First-principles data

| compound | symmetry | system | theory | result |
|---|---|---|---|---|
| alpha-rhombohedral boron | - | [112̄0] axis strained by +1.5%, remaining dimensions unchanged | r2SCAN | average distance from each atom to its closest neighbor 1.724 Å; shortest center-to-vertex distance in the B coordination polyhedron 1.669 Å; longest B–X distance (X = first-shell neighbor) 2.073 Å |
| Mg₂NiGa₃ | Pmm2, orthorhombic | lattice parameters set to Mg₂PdGa₃ values | r2SCAN | average distance from each atom to its closest neighbor 2.572 Å; mean Ni-site bond distance (CN = 11) 2.807 Å |
| Pd₅Hg | Cmmm, orthorhombic | lattice parameters set to Pd₅Zn values | r2SCAN | average distance from each atom to its closest neighbor 2.707 Å; mean Hg-site bond distance (CN = 12) 2.758 Å |
| MgMnC₂O₆ | R3̄, rhombohedral | biaxially strained by -1.5% in the (101̄0) plane, cell otherwise fixed | HSE06 | average distance from each atom to its closest neighbor 1.445 Å; shortest center-to-vertex distance in the Mn coordination polyhedron 2.177 Å; longest Mn–X distance (X = first-shell neighbor) 2.200 Å |
| Sr5Sb2OTe | P4/mmm | on the lattice of Ba5Sb2OTe | r2SCAN | average distance from each atom to its closest neighbor 3.120 Å; average first-shell bond length around the Sr site 3.276 Å |
| Ti₂NbSn | Ama2, orthorhombic | lattice parameters set to Ti₂VSn values | r2SCAN | average distance from each atom to its closest neighbor 2.634 Å; mean Nb-site bond distance (CN = 14) 2.980 Å |
| A15 V3Ge | Pm-3n | +2.4% uniaxial strain along [110], other dimensions held | r2SCAN | average distance from each atom to its closest neighbor 2.444 Å; shortest center-to-vertex distance in the Ge coordination polyhedron 2.660 Å; longest Ge–X distance (X = first-shell neighbor) 2.675 Å |
| ordered Ge₀.₅Si₀.₅O₂ | Cmmm, orthorhombic | +3% [001]/[100] shear strain | r2SCAN | average distance from each atom to its closest neighbor 1.800 Å; shortest center-to-vertex distance in the Si coordination polyhedron 1.794 Å; longest Si–X distance (X = first-shell neighbor) 1.795 Å |
| Cd₃ZnSeTe₃ | R3m, rhombohedral | biaxially strained by -2.25% in the (101̄0) plane, cell otherwise fixed | HSE06 | average distance from each atom to its closest neighbor 2.659 Å; shortest center-to-vertex distance in the Cd coordination polyhedron 2.667 Å; longest Cd–X distance (X = first-shell neighbor) 2.789 Å |
| Ba₂TlVO₆ | I4/m, tetragonal | lattice parameters set to Ba₂TlNbO₆ values | PBEsol | average distance from each atom to its closest neighbor 2.129 Å; mean V-site bond distance (CN = 6) 1.908 Å |
| Cs₂RbRhCl₆ | Fm3̄m, cubic | +4.5% [110]/[001] shear strain | r2SCAN | average distance from each atom to its closest neighbor 2.702 Å; shortest center-to-vertex distance in the Rb coordination polyhedron 3.069 Å; longest Rb–X distance (X = first-shell neighbor) 3.070 Å |
| Pt₅GaP | P4/mmm, tetragonal | [110] axis strained by -4.5%, remaining dimensions unchanged | r2SCAN | average distance from each atom to its closest neighbor 2.465 Å; shortest center-to-vertex distance in the Pt coordination polyhedron 2.395 Å; longest Pt–X distance (X = first-shell neighbor) 2.771 Å |
| ScRu₂GeP | I4mm, tetragonal | lattice parameters set to LaRu₂GeP values | r2SCAN | average distance from each atom to its closest neighbor 2.514 Å; mean Sc-site bond distance (CN = 18) 3.341 Å |
| In₄S₃SeTe₂ | R3m, rhombohedral | lattice parameters set to Sb₄S₃SeTe₂ values | r²SCAN+D3(BJ) | average distance from each atom to its closest neighbor 2.735 Å; average first-shell bond length around the In site 2.797 Å |
| Au2Al | I4/mcm | on the lattice of Au2In | PBEsol | average distance from each atom to its closest neighbor 2.840 Å; mean Al-site bond distance (CN = 8) 2.845 Å |
| Sc₃Al₄Ge₂ | P6̄2m, hexagonal | lattice parameters set to Y₃Al₄Ge₂ values | r2SCAN | average distance from each atom to its closest neighbor 2.754 Å; mean Sc-site bond distance (CN = 11) 3.123 Å |
| ScTi₂Zn₆ | P6/mmm, hexagonal | lattice parameters set to ScZr₂Zn₆ values | r2SCAN | average distance from each atom to its closest neighbor 2.600 Å; mean Ti-site bond distance (CN = 14) 2.977 Å |
| Ti4GeSi7 | P4mm | on the lattice of W4GeSi7 | r2SCAN | average distance from each atom to its closest neighbor 2.591 Å; mean Ti-site bond distance (CN = 10) 2.630 Å |
| w-boron nitride | - | [11̄00] axis strained by +2.4%, remaining dimensions unchanged | r2SCAN | average distance from each atom to its closest neighbor 1.571 Å; shortest center-to-vertex distance in the B coordination polyhedron 1.571 Å; longest B–X distance (X = first-shell neighbor) 1.594 Å |
| YCdInO₄ | R3m, rhombohedral | lattice parameters set to ScCdInO₄ values | PBEsol | average distance from each atom to its closest neighbor 2.103 Å; mean Y-site bond distance (CN = 5) 2.094 Å |
| MoCu | Amm2 | on the lattice of MoAg | r2SCAN | average distance from each atom to its closest neighbor 2.694 Å; mean Cu-site bond distance (CN = 12) 2.889 Å |
| RhPd | P6̄m2, hexagonal | lattice parameters set to PtPd values | PBEsol | average distance from each atom to its closest neighbor 2.720 Å; mean Rh-site bond distance (CN = 12) 2.759 Å |
| MgNb2O5 | Cmcm | on the lattice of MgTi2O5 | r2SCAN | average distance from each atom to its closest neighbor 1.930 Å; mean Nb-site bond distance (CN = 6) 2.039 Å |
| AlB₃P₂As₂ | Cmm2, orthorhombic | lattice parameters set to AlB₃P₂Sb₂ values | r2SCAN | average distance from each atom to its closest neighbor 2.191 Å; mean As-site bond distance (CN = 4) 2.268 Å |